Calculated properties

[HSE06] MgAg2SiTe3S (space group Cm) (remark: doubtful: it includes the strain energy of another functional's geometry): excess enthalpy over a mechanical mixture of I-42m MgAg2SiTe4 and I-42m MgAg2SiS4 = 21.29 meV atom⁻¹